transition-state theory on rev-vdW-DF2//r2SCAN+rVV10 gives the etch step (*O)SiF3 + HF(g) → *OH + SiF4(g) (HF breaking the last Si-O back bond; once the site has reacted with 1 HF) on non-crystalline SiO2 bearing 4.1 fluorine atoms per nm² (initial coordination shell of the reacting Si: 3 F at 1.56, 1.57 and 1.57 Å plus 1 O at 1.61 Å, scissile bond 1.61 Å, supercell area 1.45 nm²) (remark: r2SCAN+rVV10 missed its lab check on barriers; one patch of a glass that a learned potential made; one site of one small amorphous model; the surface is metastable, as it has a lower form) a log10 reaction rate (s⁻¹ per free site, from gas, 1 Torr, 25 °C) of -9.6, a log10 reaction rate (s⁻¹ per free site, from gas, 1 Torr, 250 °C) of -4.5, a log10 reaction rate (s⁻¹ per free site, from gas, 1 Torr, 600 °C) of -1.7, a common logarithm of the rate coefficient in s⁻¹ for crossing the barrier from the adsorbed state at 25 °C of -3.3 and a common logarithm of the rate coefficient in s⁻¹ for crossing the barrier from the adsorbed state at 250 °C of 3.0. transition-state theory on rev-vdW-DF2//r2SCAN+rVV10 predicts that the reaction C2H4(g) → C2H4* (addition to dangling bonds; one C atom bonds to each site) at the two atoms of one dimer (bare Si and bare Si) on otherwise H-covered Si(001)-2×1 (2.36 nm² cell) (remark: r2SCAN+rVV10 missed its lab check on barriers) has a base-10 logarithm of the per-site rate (s⁻¹, per free site) of barrier crossing from the gas at 1 Torr and 600 °C of 4.4, a base-10 logarithm of the per-site rate (s⁻¹, per free site) of barrier crossing from the gas at 1 Torr and 800 °C of 4.0, a base-10 logarithm of the per-site rate (s⁻¹, per free site) of barrier crossing from the gas at 1 Torr and 1000 °C of 3.8, a log10 of the rate coefficient in s⁻¹ for crossing the barrier out of the adsorbed state at 400 °C of 11.6, a log10 of the rate coefficient in s⁻¹ for crossing the barrier out of the adsorbed state at 600 °C of 11.8 and a log10 of the rate coefficient in s⁻¹ for crossing the barrier out of the adsorbed state at 800 °C of 11.9.